Simulation summary

Within PBEsol, Au₃Cu₅Sb₈ (P-3m1) is found to have a density of states within about 0.4 eV of the Fermi level of 0.426 states/eV per atom. Within optB88-vdW, Cu₂PBr (P-6m2) (4 GPa) is found to have a density of states within about 0.4 eV of the Fermi level of 0.345 states/eV per atom. Within PBEsol, Nb₂MoRu₉ (P4/mmm) (6 GPa) is found to have a density of states within about 0.4 eV of the Fermi level of 1.012 states/eV per atom. Within PBEsol, RbCoF₃ (Pm-3m) (remark: doubtful) is found to have a density of states within about 0.4 eV of the Fermi level of 0.770 states/eV per atom and a largest spin moment on one atom of 2.457 μB. In experiments on RbCoF3 (phase not stated), the ordered moment is 3 μB (for Co, 4.2 K). Within PBE+D3(BJ), ordered NbS₀.₇₅Se₁.₂₅ (P3m1) (+1.5% biaxial strain parallel to (0001)) (remark: doubtful: the average over energy may be far from the value at the Fermi level itself, and can even change the other way) is found to have a density of states within about 0.4 eV of the Fermi level of 0.721 states/eV per atom. Within r²SCAN+D4, Ga2InB3N6 (P3m1) is found to have a density of states within about 0.4 eV of the Fermi level of 0.208 states/eV per atom. Within PBEsol, orthorhombic Co₂P (+1.2% biaxial strain parallel to (100)) (remark: doubtful) is found to have a density of states within about 0.4 eV of the Fermi level of 0.897 states/eV per atom. TaVSi₄ (P2) was studied in r2SCAN, where its density of states within about 0.4 eV of the Fermi level equals 0.357 states/eV per atom. In₃Ag₅O₄ (Pm) was studied in PBEsol, where its density of states within about 0.4 eV of the Fermi level equals 0.170 states/eV per atom. In₃NAsSb (P3m1) (0.5 GPa) was studied in PBEsol, where its density of states within about 0.4 eV of the Fermi level equals 0.153 states/eV per atom. Within PBEsol, RhCo₃ (P-6m2) (+2.4% [0001] uniaxial strain) is found to have a density of states within about 0.4 eV of the Fermi level of 1.155 states/eV per atom, a largest spin moment on one atom of 1.635 μB, an energy relative to the unstrained cell of 7.230 meV/atom and a uniaxial stress, positive in tension of 8.677 GPa. Within LDA, InVSe₄ (Pmn2₁) (remark: doubtful: the average over energy may be far from the value at the Fermi level itself, and can even change the other way) is found to have a density of states within about 0.4 eV of the Fermi level of 0.570 states/eV per atom. Within PBEsol, Ta2NbC3 (P-6m2) is found to have a density of states within about 0.4 eV of the Fermi level of 0.428 states/eV per atom. Ti₂Pd₂GeSi (Pmn2₁) was studied in LDA (remark: doubtful: the average over energy may be far from the value at the Fermi level itself, and can even change the other way), where its density of states within about 0.4 eV of the Fermi level equals 0.507 states/eV per atom. MoReS₂Te₂ (P3m1) (+1.5% biaxial strain parallel to (0001)) was studied in PBE+D3(BJ), where its density of states within about 0.4 eV of the Fermi level equals 0.494 states/eV per atom, its energy relative to the unstrained cell equals 4.230 meV/atom and its mean in-plane stress, positive in tension equals 2.199 GPa. Within r2SCAN, Nb₄CS₃ (P3m1) is found to have a density of states within about 0.4 eV of the Fermi level of 0.610 states/eV per atom.